Computed values

Within DFT-r2SCAN, ZrPdPt2 (Cmcm) is found to have a formation energy per atom of -1.04 eV per atom. Within DFT-r2SCAN, CuNi3O6 (Cmmm) is found to have a formation energy per atom of -0.94 eV per atom. Within DFT-r2SCAN, Pb2La2O7 (Fd-3m) is found to have a formation energy per atom of -2.33 eV per atom. Within DFT-r2SCAN, AgGaSi2As4 (I-42m) is found to have a formation energy per atom of -0.09 eV per atom. Within DFT-r2SCAN, SiSeS (I-42d) is found to have a formation energy per atom of -0.62 eV per atom. Within DFT-r2SCAN, Mg2Pt3O8 (R-3m) is found to have a formation energy per atom of -1.34 eV per atom. Within DFT-r2SCAN, BiCuSn2Se4 (R3m) is found to have a formation energy per atom of -0.34 eV per atom. Within DFT-r2SCAN, KCaMoReO8 (P2/c) is found to have a formation energy per atom of -2.38 eV per atom. Si(SeO3)2 (P42/m) was studied in HSE06+D3, where its formation energy per atom equals -1.26 eV per atom. Within DFT-HSE06, BaWO3F2 (Ama2) is found to have a formation energy per atom of -2.92 eV per atom. Within PBE0, double perovskite barium lutetium tantalate is found to have a formation energy per atom of -3.32 eV per atom. PbBiAsF2 (R3m) was studied in rev-vdW-DF2, where its formation energy per atom equals -1.41 eV per atom. vanadium(II) fluoride (Pbcn) was studied in DFT-HSE06, where its formation energy per atom equals -3.22 eV per atom. InGeAsSe (R3m) was studied in HSE06+D3, where its formation energy per atom equals -0.26 eV per atom. Within DFT-r2SCAN, ZnAl5As6 (P31m) is found to have a formation energy per atom of -0.50 eV per atom. Within DFT-HSE06, GaNb3S6 (Cm) is found to have a formation energy per atom of -1.13 eV per atom.